Simulation summary

| compound | symmetry | system | theory | result |
|---|---|---|---|---|
| ordered Mg0.75Zn0.25O | P4/mmm, no. 123 | for T = 300 K | r²SCAN | κph ∥ a 22 W/(m·K); b-axis lattice thermal conductivity 22 W/(m·K); lattice part of the thermal conductivity along c 16 W/(m·K) |
| Pt2LaB | P6222, no. 180 | - | r²SCAN | thermal expansion coefficient along the a axis at 300 K 10.2 ppm/°C; coefficient of linear thermal expansion (CLTE) parallel to b at 300 K 10.2 ppm/°C; axial thermal expansivity αc at 300 K 8.0 ppm/°C |
| Ba3Si6O9N4 | P3 | at 600 K | r²SCAN | cubic anharmonic force as a percentage of the harmonic force at classical thermal displacements 19; percent of heat-carrying phonon scattering due to four-phonon processes 12; wave-like tunneling share of κL in percent 28 |
| CaGeP2O8 | C2/c, no. 15 | for T = 600 K | r²SCAN | phonon frequency at 50% of cumulative κ_lat (grain size 100 nm) 93 1/cm; phonon frequency at 90% of cumulative κ_lat (grain size 100 nm) 437 1/cm |